trigonal Fe3Co4Ge2 [P-3m1, trigonal] | DFT-PBEsol | DOS within ~0.2 eV of EF 0.636 states/eV per atom | electron spin polarization in an energy window around EF -30.03 % | largest atomic spin magnetic moment 2.781 μB